r²SCAN gives Sr2GaIrO6 (C2/m) (remark: the magnetic order is undecided) a net magnetic moment of 0.00 μB per atom.
Boltzmann equation in r2SCAN+U predicts that monoclinic NiAsO3 (P2_1/c, monoclinic) (temperature: 100) (remark: without scattering by spins) has a mean lattice thermal conductivity at 100 K by the Boltzmann equation in r2SCAN+U of 1.83 W/(m K), a lattice thermal conductivity in its worst direction at 100 K by the Boltzmann equation in r2SCAN+U of 1.21 W/(m K) and a ratio of the best direction's lattice thermal conductivity to the worst's at 100 K by the Boltzmann equation in r2SCAN+U of 2.11.
the Boltzmann equation for a metal (on r2SCAN's electron-phonon coupling, with PBEsol's spin-orbit correction) gives cubic ScHf3N4 (Pm-3m, cubic) a mean free path of electrons at 300 K in r2SCAN, with any correction for spin-orbit coupling of 6.5 nm, a phonon-limited resistivity at 300 K in r2SCAN, with any correction for spin-orbit coupling of 12.71 μΩ cm, a resistivity at 300 K of a square wire 8 nm wide in r2SCAN, with any correction for spin-orbit coupling of 20.0 μΩ cm, a Drude lifetime of the electrons at 300 K in r2SCAN, with any correction for spin-orbit coupling of 6.0 fs, a ratio of the highest to the lowest resistivity by direction in r2SCAN, with any correction for spin-orbit coupling of 1.00 and a phonon-limited resistivity at 300 K along the best direction in r2SCAN, with any correction for spin-orbit coupling of 12.71 μΩ cm.
r2SCAN+U gives tetragonal Li2MnF6 (P4_2/mnm, tetragonal) a bulk modulus of 59 GPa.
Boltzmann equation in the hybrid HSE06 predicts that PtTeO4 (C2/c) has a share of the lattice thermal conductivity that is tunnelling between modes at 300 K by the Boltzmann equation in HSE06 of 2.04 %, a ratio of the best direction's lattice thermal conductivity to the worst's at 300 K by the Boltzmann equation in HSE06 of 2.30, a lattice thermal conductivity in its worst direction at 300 K by the Boltzmann equation in HSE06 of 4.86 W/(m K), a mean width of the phonons, as a share of their frequency, in HSE06 at 300 K of 1.7 % and a mean lattice thermal conductivity in HSE06 at 300 K of 7.9 W/(m K).
r2SCAN+rVV10 gives orthorhombic Rb2Tl2Br5 (Ima2, orthorhombic) a formation energy of -1.27 eV per atom.
HSE06 gives triclinic Ag2Hg3CdGa2S8 (P1, triclinic) a net magnetic moment of 0.00 μB per atom.
r²SCAN predicts that tetragonal Ti4MoCo3 (P4/mmm, tetragonal) has a bulk modulus of 161 GPa.
HSE06 predicts that Zn5Te4S (Imm2) has a theoretical least direct gap of 1.95 eV.
r²SCAN predicts that rhombohedral Zn3Al2Te6 (R3, rhombohedral) has a net magnetic moment of 0.00 μB per atom.
G0W0 from r2SCAN, with spin-orbit coupling where it matters, averaged at 300 K gives tetragonal MgGeP2 (I-42d, tetragonal) (start: r²SCAN, carriers: electrons) a mean electron mass by G0W0 of 0.38 mₑ.
r2SCAN+rVV10 gives the (100) facet of monoclinic FeSbSe (P2_1/c, monoclinic) (no spin) a surface energy of 1.32 J/m².